{"formula": "near-interface N vacancy in Si₃N₄/Si(001)", "case": "depth 0.1 Å in Si (interface 1), site coordinated by 3 Si", "xc": "DFT (r2SCAN)", "remark": "one site in one model; the same calculation in HSE06 missed its lab check", "thermodynamic transition level ε(+1/0) relative to the Si valence band maximum [eV]": 0.10, "thermodynamic transition level ε(0/-1) relative to the Si valence band maximum [eV]": 0.55}